Computed values

Formula & Symmetry & System & Functional & Remark & Highest zone-center phonon [cm⁻¹] \\
\hline
CaBeF4 & I41/a & +3.6% shear strain between [110] and [001] & r2SCAN meta-GGA & without LO-TO splitting & 792 \\
Sc2Se3 & C2/m, no. 12 & - & GGA-PBEsol & without LO-TO splitting & 300 \\
PtAg3 & Pm-3m & - & SevenNet-l3i5 (machine-learned potential) & without LO-TO splitting & 164 \\
TiSiO4 & I41/a, no. 88 & - & GGA-PBEsol & without LO-TO splitting & 895 \\
CuZnAs & P63mc & +0.8% biaxial strain in the (11-20) plane & PET-MAD-S 1.6 (machine-learned potential) & without LO-TO splitting & 232 \\
double perovskite NbLa2LiO6 & - & strained +4.5% in shear between [001] and [010] & r2SCAN meta-GGA & without LO-TO splitting & 718 \\
Ag8CuNi & Cmmm & +1.5% biaxial strain in the (001) plane & GGA-PBEsol & without LO-TO splitting & 207 \\
BaCuSn & P-6m2 & - & HSE06 hybrid DFT & without LO-TO splitting & 177 \\